Calculations on holes in SrPt4As6 (space group C2/c) with HSE06+SOC yield a thermopower S with 1e+18 carriers/cm³ at 600 K of 414 uV/K, a thermopower S with 1e+19 carriers/cm³ at 600 K of 406 uV/K, a thermopower S with 1e+20 carriers/cm³ at 600 K of 224 uV/K and a thermopower S with 1e+21 carriers/cm³ at 600 K of 66 uV/K.

Calculations on PbZr<sub>3</sub>O<sub>8</sub> (space group I-42m, #121) with r2SCAN (remark: without LO-TO splitting) yield a highest Γ-point phonon frequency of 685 1/cm.

Calculations on TaSe<sub>3</sub> (space group P2<sub>1</sub>/m, #11) (calculated at 600 K) with r2SCAN+rVV10 yield a phonon frequency below which 50% of the heat is carried of 31 1/cm and a phonon frequency below which 90% of the heat is carried of 112 1/cm.

With r2SCAN, we obtain for Sc<sub>2</sub>BC<sub>2</sub> (space group I4/mmm, #139) a (1/ρ)(dρ/dT) at 300 K of 0.49 % per K, a volume resistivity at 77 K of 0.92 μΩ cm, a current-weighted electron mean free path at 300 K of 8.0 nm, a Drude lifetime τ<sub>D</sub> at T = 300 K of 16 fs, an electronic heat conductivity λ<sub>e</sub> at 300 K by the Wiedemann–Franz–Lorenz law of 36 W/(m·K) and a ħΩ_p of 3.9 eV.

With r2SCAN+U and HSE06, we obtain for La<sub>4</sub>Co<sub>3</sub>FeO<sub>12</sub> (space group P-1, #2) a position of the strongest infrared absorption band of 402 1/cm, an IR intensity of the most intense mode of 2441 km/mol, a total integrated IR intensity of 20718 km/mol and a highest polar LO phonon frequency of 701 1/cm.

Calculations on BaAl2Si3O4N4 (space group Cmc21) with r2SCAN yield a hull distance of 0.0 meV atom⁻¹, a crystal binding energy relative to isolated atoms of 6.15 eV/atom and a crystallographic density D<sub>x</sub> of 3.57 g/cm³.

Calculations on HfVBr<sub>6</sub> (space group P-31m, #162) (calculated at 300 K) with r2SCAN+U+rVV10 yield a frequency below which phonons contribute 50% of κ<sub>L</sub> in 100 nm grains of 36 1/cm and a frequency below which phonons contribute 90% of κ<sub>L</sub> in 100 nm grains of 102 1/cm.

With r2SCAN, we obtain for 6H-perovskite Ba<sub>3</sub>YRu<sub>2</sub>O<sub>9</sub> a vib. free energy (50 K) of 55 meV atom⁻¹, a vib. free energy (100 K) of 52 meV atom⁻¹, a vib. free energy (200 K) of 39 meV atom⁻¹, a vib. free energy (298 K) of 17 meV atom⁻¹, a vib. free energy (600 K) of -87 meV atom⁻¹ and a vib. free energy (1000 K) of -281 meV atom⁻¹.

With r2SCAN, we obtain for Ca<sub>3</sub>PbH<sub>2</sub> (space group Cmcm, #63) (calculated at 600 K) a frequency below which phonons contribute 50% of κ<sub>L</sub> in 100 nm grains of 47 1/cm and a frequency below which phonons contribute 90% of κ<sub>L</sub> in 100 nm grains of 219 1/cm.

With r2SCAN, we obtain for CoNi<sub>3</sub>Si<sub>8</sub> (space group Pm-3m, #221) (calculated at 300 K) a phonon frequency below which 50% of the heat is carried of 139 1/cm and a phonon frequency below which 90% of the heat is carried of 299 1/cm.

Calculations on LaGaO2S (space group P4mm) with r2SCAN yield an upper limit of the energy barrier to polarisation reversal of 390 meV atom⁻¹, an upper bound on the ideal switching field of 54.5 MV/cm and a nonpolar reference energy per atom above the polar state of 390 meV atom⁻¹.

Calculations on Ba<sub>2</sub>Cu<sub>7</sub>(AsO<sub>4</sub>)<sub>6</sub> (space group P-1, #2) with r2SCAN yield a c<sub>V</sub>(298 K) of 0.469 J/(g K).